1. gas-phase dissociative ionization e⁻ + SnMe2I → SnMeI + CH3⁺ + 2 e⁻: ωB97M-V//ωB97X-D3(BJ) (remark: not checked against measurements) thermochemical threshold at 0 K 11.15 eV
2. the gas-phase dissociative electron attachment e⁻ + CH2CN → CH2C⁻ + N, parent molecule: cyanomethyl radical: B2GP-PLYP-D3(BJ)//ωB97X-D3(BJ) (remark: not checked against measurements) thermochemical threshold at 0 K 5.95 eV
3. gas-phase ion-pair formation e⁻ + Ge(OEt) → Ge⁻ + OEt⁺ (rearranged) + e⁻: ωB97M-V//ωB97X-D3(BJ) (remark: not checked against measurements) thermochemical threshold at 0 K 8.73 eV
4. the gas-phase ion-pair formation e⁻ + Si(NEt2)2 → Si(NEt2)⁻ + NEt2⁺ (rearranged) + e⁻: B2GP-PLYP-D3(BJ)//ωB97X-D3(BJ) (remark: not checked against measurements; a ground state's spin is unsure) thermochemical threshold at 0 K 8.46 eV